1. CH3OH* → CH3O* + H* on Ru(0001) with 3.1 Me-amd per nm², 1.59 nm² cell, Me-amd: N,N'-dimethylacetamidinate: rev-vdW-DF2 O-H distance in the transition state (breaking bond) 1.38 Å, magnitude of the transition state's imaginary frequency (rigid slab) 1126 cm-1, net Bader charge on the adsorbate in the transition state -0.40 e, zero-point correction to the forward barrier -0.18 eV